formula & symmetry & theory & result \\
\hline
GaCd$_{2}$AgTe$_{4}$ & I-42m & HSE06 & computed minimum direct band gap 1.40 eV; computed band gap with SOC 1.15 eV; computed E$_{g}$^dir (with SOC) 1.15 eV \\
GaRhCaBa & R3m & r2SCAN+rVV10 & N_5d(E$_{F}$) of Ba in states/(eV·Ba atom) 0.68; N_3d(E$_{F}$) of Ca in states/(eV·Ca atom) 0.39; N_4d(E$_{F}$) of Rh in states/(eV·Rh atom) 0.42; N_4s(E$_{F}$) of Ga in states/(eV·Ga atom) 0.063; N_4p(E$_{F}$) of Ga in states/(eV·Ga atom) 0.65 \\
ZnAu$_{14}$Cu & Amm2 & r2SCAN & distance between the nearest gold and zinc atoms 2.75 Å; distance between the nearest copper and gold atoms 2.75 Å; closest Au–Au contact distance 2.83 Å \\
AgCs$_{2}$SbCl$_{6}$ double perovskite & - & r2SCAN+rVV10 & incompressibility 32 GPa \\
Pd$_{4}$La$_{2}$Sb$_{3}$As & P-4m2 & r2SCAN & worst-axis ρ$_{0λ}$ 48.8 ×10⁻¹⁶ Ω m² \\
NiCa$_{4}$ & Ibam & r2SCAN & formation enthalpy 0.02 eV per atom \\
NpNiAc$_{2}$O$_{8}$ & P-1 & r2SCAN+U & a-axis electron effective mass 8.9 m₀ \\
CuRuF5 & Imm2 & r2SCAN & absolute value of the nuclear quadrupole coupling constant of ruthenium 125 MHz; highest ν$_{NQR}$(Ru) 35.8 MHz \\
PtTeCl & P42/mmc & r2SCAN+rVV10 & mean ε2 over 800–2500 nm (interband only, no Drude term) 2.8 \\
C$_{7}$H$_{8}$O$_{3}$ & P-1 & r2SCAN+rVV10 & computed minimum direct band gap 3.32 eV \\
Ru$_{2}$WTi$_{3}$ & P4/mmm & r2SCAN & incompressibility 220 GPa \\
Pd$_{5}$CaSb$_{3}$ & Cmcm & r2SCAN & hyperbolic window width 0.00 eV; mean ε2 over 800–2500 nm (interband only, no Drude term) 41 \\